Zn12Si5GeO24 (P1); HSE06 (remark: doubtful: it includes the strain energy of another functional's geometry); energy of mixing ΔE_mix (reference states: Zn2SiO4 and Zn2GeO4, both in space group R-3): 1.465 meV/atom